Computed values

## CsTlO2 (R-3m)
r²SCAN+rVV10 results
volumetric mass density: 8.52 g/cc
energy above the lowest-energy combination of other phases: 5 meV atom⁻¹
atomisation energy per atom: 3.35 eV atom⁻¹

## BaSrFe4O8 (P-31m)
r²SCAN+U results
volumetric mass density: 4.59 g/cc
energy above the lowest-energy combination of other phases: -4 meV atom⁻¹

## HfZrMo4 (F-43m)
DFT-r2SCAN results
volumetric mass density: 9.99 g/cc
energy above the lowest-energy combination of other phases: 1 meV atom⁻¹
atomisation energy per atom: 5.91 eV atom⁻¹
DOS at E_F: 0.49 per eV per atom

## Mn2Al (I4/mmm)
r²SCAN+rVV10 results
volumetric mass density: 5.68 g/cc
energy above the lowest-energy combination of other phases: 38 meV atom⁻¹
atomisation energy per atom: 3.76 eV atom⁻¹
DOS at E_F: 0.75 per eV per atom

## Ir3Si (I4/mcm)
DFT-PBEsol results
volumetric mass density: 18.48 g/cc
energy above the lowest-energy combination of other phases: -2 meV atom⁻¹
DOS at E_F: 0.58 per eV per atom
lab value: density = 18.511 g/cm³ (X-ray)

## GaTe (R3m)
vdW-DF3-opt2 results
volumetric mass density: 5.37 g/cc
energy above the lowest-energy combination of other phases: 7 meV atom⁻¹
lab value: GaTe (monoclinic, C2/m): density = 5.44 g/cm³

## Ga4GeSb2Se (I-42m)
DFT-r2SCAN results
volumetric mass density: 5.31 g/cc
energy above the lowest-energy combination of other phases: 27 meV atom⁻¹
atomisation energy per atom: 3.12 eV atom⁻¹

## LaCu3Si2 (C2/m)
DFT-r2SCAN results
volumetric mass density: 6.53 g/cc
energy above the lowest-energy combination of other phases: 53 meV atom⁻¹
atomisation energy per atom: 4.62 eV atom⁻¹
DOS at E_F: 0.31 per eV per atom

## V3GeC (Cmcm)
DFT-r2SCAN results
volumetric mass density: 6.63 g/cc
energy above the lowest-energy combination of other phases: -3 meV atom⁻¹
atomisation energy per atom: 5.64 eV atom⁻¹
DOS at E_F: 0.55 per eV per atom

## NdCoGa5 (P4/mmm)
DFT-r2SCAN results
volumetric mass density: 7.38 g/cc
energy above the lowest-energy combination of other phases: 36 meV atom⁻¹
DOS at E_F: 0.26 per eV per atom

## AgZn2GaO4 (I-42m)
DFT-r2SCAN results
volumetric mass density: 6.12 g/cc
energy above the lowest-energy combination of other phases: 81 meV atom⁻¹
atomisation energy per atom: 3.92 eV atom⁻¹

## Hf3TiN4 (Pm-3m)
DFT-r2SCAN results
volumetric mass density: 11.89 g/cc
energy above the lowest-energy combination of other phases: 42 meV atom⁻¹
atomisation energy per atom: 7.25 eV atom⁻¹
DOS at E_F: 0.35 per eV per atom

## calcium ferrite-type SrSc2O4
DFT-r2SCAN results
volumetric mass density: 4.60 g/cc
energy above the lowest-energy combination of other phases: -42 meV atom⁻¹
atomisation energy per atom: 6.68 eV atom⁻¹
lab value: density = 4.59 g/cm³

## ZnGaPS (R3m)
r²SCAN+rVV10 results
volumetric mass density: 4.16 g/cc
atomisation energy per atom: 3.55 eV atom⁻¹

## SrHfP2 (R-3m)
DFT-r2SCAN results
volumetric mass density: 5.99 g/cc
energy above the lowest-energy combination of other phases: -57 meV atom⁻¹
atomisation energy per atom: 5.13 eV atom⁻¹
DOS at E_F: 0.09 per eV per atom

## In2AlP3 (I-4m2)
DFT-r2SCAN results
volumetric mass density: 4.06 g/cc
energy above the lowest-energy combination of other phases: 15 meV atom⁻¹
atomisation energy per atom: 3.58 eV atom⁻¹

## Cu4HfTe4 (I-42m)
DFT-r2SCAN results
volumetric mass density: 7.05 g/cc
energy above the lowest-energy combination of other phases: 39 meV atom⁻¹
atomisation energy per atom: 3.80 eV atom⁻¹

## LuTiO3F (P2_1/c), non-spin-polarized
DFT-r2SCAN results
volumetric mass density: 7.02 g/cc
atomisation energy per atom: 6.81 eV atom⁻¹

## Ac3Fe2O9 (P-3m1)
r²SCAN+U results
volumetric mass density: 8.64 g/cc
energy above the lowest-energy combination of other phases: 53 meV atom⁻¹
DOS at E_F: 0.21 per eV per atom

## Ba3ZnO4 (R-3c)
DFT-r2SCAN results
volumetric mass density: 6.02 g/cc
energy above the lowest-energy combination of other phases: 28 meV atom⁻¹
atomisation energy per atom: 4.86 eV atom⁻¹

## Tl3VS4 (I-43m)
DFT-r2SCAN results
volumetric mass density: 6.02 g/cc
energy above the lowest-energy combination of other phases: -90 meV atom⁻¹
atomisation energy per atom: 3.58 eV atom⁻¹
lab value: density = 6.24 g/cm³ (cubic)

## Ba2LaCu3O7 (Pmmm)
DFT-r2SCAN results
volumetric mass density: 6.64 g/cc
atomisation energy per atom: 5.07 eV atom⁻¹
DOS at E_F: 0.231 per eV per atom

## CoPdAs4 (P2_1/c)
DFT-r2SCAN results
volumetric mass density: 7.65 g/cc
energy above the lowest-energy combination of other phases: 63 meV atom⁻¹
atomisation energy per atom: 3.62 eV atom⁻¹
DOS at E_F: 0.43 per eV per atom

## Sc2NiGe (P2_1/m)
DFT-r2SCAN results
volumetric mass density: 5.15 g/cc
energy above the lowest-energy combination of other phases: 32 meV atom⁻¹
atomisation energy per atom: 4.89 eV atom⁻¹
DOS at E_F: 0.17 per eV per atom

## BaAg4Te3 (P4/mmm)
r²SCAN+rVV10 results
volumetric mass density: 7.28 g/cc
energy above the lowest-energy combination of other phases: 47 meV atom⁻¹
atomisation energy per atom: 3.36 eV atom⁻¹

## Sr2InTaO6 (P21/c)
DFT-r2SCAN results
volumetric mass density: 7.01 g/cc
energy above the lowest-energy combination of other phases: -42 meV atom⁻¹
atomisation energy per atom: 6.08 eV atom⁻¹

## Ba3In2P4 (C2/c)
r²SCAN+rVV10 results
volumetric mass density: 4.72 g/cc
energy above the lowest-energy combination of other phases: -24 meV atom⁻¹
atomisation energy per atom: 3.93 eV atom⁻¹

## Au2GeTe2Se (Imm2)
r²SCAN+rVV10 results
volumetric mass density: 7.89 g/cc
energy above the lowest-energy combination of other phases: 148 meV atom⁻¹
atomisation energy per atom: 3.22 eV atom⁻¹
DOS at E_F: 0.28 per eV per atom

## Mg2AsN3 (Cmc21)
DFT-r2SCAN results
volumetric mass density: 3.83 g/cc
energy above the lowest-energy combination of other phases: -139 meV atom⁻¹
atomisation energy per atom: 4.10 eV atom⁻¹

## Tb5As4S (I4/m)
DFT-r2SCAN results
volumetric mass density: 7.75 g/cc
energy above the lowest-energy combination of other phases: -1 meV atom⁻¹
DOS at E_F: 0.18 per eV per atom

## Ba4Pb3BiO12 (P2/m)
DFT-r2SCAN results
volumetric mass density: 8.17 g/cc
energy above the lowest-energy combination of other phases: -2 meV atom⁻¹
atomisation energy per atom: 4.60 eV atom⁻¹
DOS at E_F: 0.05 per eV per atom
lab value: BaPb0.75Bi0.25O3 (alloy, I4/mcm): density = 8.24 g/cm³

## NiGeTeO6 (P-31c)
r²SCAN+U results
volumetric mass density: 6.19 g/cc
energy above the lowest-energy combination of other phases: 18 meV atom⁻¹